DFT results

Gd0.375Y0.625TaO4 (space group C2/c), random alloy
functional: DFT (r2SCAN)
energy of mixing: 0.7 meV per atom
enthalpic interaction parameter: 0.018 eV per shared site
crystal density: 8.02 g/cc
departure of the cell volume from Vegard's law (positive if larger): 0.0 %

GaInS₃ (space group Cmc2₁, No. 36), sulfur self-interstitial (Sᵢ)
functional: r²SCAN+rVV10 with HSE06 band edges
free-to-bound emission linewidth at 300 K (electron capture in charge state +1): 0.35 eV